Calculated properties

In-Ga-Zn oxide (amorphous, 2:3:1 metal atomic ratio), O atom (bonded to 1 In, 1 Ga and 1 Zn; 1.85 Å from the defect) at interstitial H (charge -1; as a hydroxyl; nearest metals Ga at 2.4 Å, Ga at 2.8 Å, Zn at 2.8 Å, In at 2.9 Å and In at 3.1 Å) | HSE06 on r2SCAN geometries (remark: such values missed their lab check; a learned potential made the glass; it may ionize in a larger cell; metals trap two of the electrons, and in HSE06 such forms are almost never as stable as charge +1; includes a lasting rearrangement of the glass) | electric quadrupole coupling constant C_Q of the O-17 nucleus: 3.26 MHz
In-Ga-Zn oxide (amorphous, 10:1:1 metal atomic ratio), O atom (bonded to 3 In at 2.02 to 2.16 Å), defect-free, melt-quenched sample 7 | r2SCAN with semicore states (remark: such values missed their lab check; a learned potential made the glass; the sign means little, as η is near 1) | electric quadrupole coupling constant C_Q of the O-17 nucleus: 5.08 MHz
amorphous In-Ga oxide (In:Ga = 1:5), O atom (bonded to 1 In and 2 Ga; 3.09 Å from the defect) at an O vacancy with one H 2.9 Å away (charge -1; as H on metal; the missing O was bonded to 4 Ga; the metals nearest to the vacant site are Ga at 1.4 Å, Ga at 1.5 Å, Ga at 2.4 Å, Ga at 3.5 Å and Ga at 3.8 Å) | HSE06 on r2SCAN geometries (remark: such values missed their lab check; a learned potential made the glass; metals trap two of the electrons, and in HSE06 such forms are almost never as stable as charge +1) | electric quadrupole coupling constant C_Q of the O-17 nucleus: 6.50 MHz
a-In<sub>2</sub>O<sub>3</sub>, O atom (bonded to 4 In; 3.54 Å from the defect) at interstitial H (charge +1; as a hydroxyl; nearest metals In at 2.5 Å, In at 2.6 Å, In at 2.7 Å, In at 2.8 Å and In at 3.0 Å) | HSE06 on r2SCAN geometries (remark: such values missed their lab check; a learned potential made the glass) | electric quadrupole coupling constant C_Q of the O-17 nucleus: -1.95 MHz
In-Ga-Zn oxide (amorphous, 1:3:2 metal atomic ratio), O atom (bonded to 3 Ga at 1.83 to 2.02 Å), defect-free, melt-quenched sample 6 | r2SCAN with semicore states (remark: such values missed their lab check; a learned potential made the glass) | electric quadrupole coupling constant C_Q of the O-17 nucleus: 3.30 MHz
amorphous indium-gallium oxide (2:1 In:Ga), O atom (bonded to 3 In and 1 Ga; to 2 In and 1 Ga without the defect; 2.53 Å from the defect) at interstitial H (charge -1; as H on metal; nearest metals Ga at 1.7 Å, In at 1.9 Å, In at 2.9 Å, In at 3.2 Å and Ga at 3.6 Å) | r2SCAN (remark: such values missed their lab check; a learned potential made the glass; usually not the lowest form at this charge) | electric quadrupole coupling constant C_Q of the O-17 nucleus: 3.41 MHz | asymmetry parameter η of the electric field gradient tensor: 0.41
amorphous indium-zinc oxide (1:3 In:Zn), O atom (bonded to 3 In and 1 Zn; 3.75 Å from the defect) at an O vacancy with one H 2.4 Å away (charge -1; as H on metal; the missing O was bonded to 1 In and 3 Zn; the metals nearest to the vacant site are In at 1.7 Å, Zn at 1.8 Å, Zn at 2.0 Å, Zn at 2.3 Å and In at 3.3 Å) | LAK on r2SCAN geometries (remark: such values missed their lab check; a learned potential made the glass; it may ionize in a larger cell; metals trap two of the electrons, and in HSE06 such forms are almost never as stable as charge +1) | electric quadrupole coupling constant C_Q of the O-17 nucleus: -2.02 MHz
a-InGaZnO<sub>4</sub> (cooling rate 3 K/ps), O atom (bonded to 2 Ga and 1 Zn; 3.83 Å from the defect) at an O vacancy holding two H (charge 0; as two H on metals; the missing O was bonded to 2 In and 2 Zn; nearest metals In at 2.0 Å, Zn at 2.0 Å, Zn at 2.2 Å, In at 2.7 Å and Ga at 3.3 Å) | LAK on r2SCAN geometries (remark: such values missed their lab check; a learned potential made the glass) | electric quadrupole coupling constant C_Q of the O-17 nucleus: 4.26 MHz
amorphous indium-gallium oxide (1:1 In:Ga), O atom (bonded to 2 In and 1 Ga at 1.82 to 2.13 Å), defect-free, melt-quenched sample 5 | LAK on r2SCAN geometries (remark: such values missed their lab check; a learned potential made the glass) | electric quadrupole coupling constant C_Q of the O-17 nucleus: 4.63 MHz
amorphous indium-gallium oxide (1:2 In:Ga), O atom (bonded to 1 In and 2 Ga; 3.02 Å from the defect) at an O vacancy (charge 0; the missing O was bonded to 1 In and 3 Ga; nearest metals Ga at 1.6 Å, Ga at 1.7 Å, Ga at 2.3 Å, In at 2.7 Å and Ga at 3.2 Å) | LAK on r2SCAN geometries (remark: such values missed their lab check; a learned potential made the glass) | electric quadrupole coupling constant C_Q of the O-17 nucleus: 4.24 MHz
In-Ga-Zn oxide (amorphous, 1:2:1 metal atomic ratio), O atom (bonded to 1 In and 2 Ga at 1.85 to 2.20 Å), defect-free, melt-quenched sample 6 | r2SCAN with semicore states (remark: such values missed their lab check; a learned potential made the glass) | electric quadrupole coupling constant C_Q of the O-17 nucleus: 2.89 MHz
amorphous gallium-zinc oxide (5:1 Ga:Zn), O atom (bonded to 2 Ga and 1 Zn; 3.98 Å from the defect) at an O vacancy (charge +2; the missing O was bonded to 2 Ga and 1 Zn; nearest metals Zn at 2.2 Å, Ga at 2.4 Å, Ga at 2.9 Å, Zn at 3.3 Å and Ga at 3.3 Å) | r2SCAN (remark: such values missed their lab check; a learned potential made the glass; includes a lasting rearrangement of the glass) | electric quadrupole coupling constant C_Q of the O-17 nucleus: 4.65 MHz | asymmetry parameter η of the electric field gradient tensor: 0.86